First-principles data

Within DFT (PBEsol), AlCo<sub>8</sub>Ta<sub>3</sub> (#12) (at 4.5 GPa) is found to have a density of states within about 0.4 eV of the Fermi level of 0.614 states/eV per atom. Within r²SCAN+rVV10, MoPtSe<sub>2</sub>Te<sub>2</sub> (#187) is found to have a density of states within about 0.2 eV of the Fermi level of 0.352 states/eV per atom.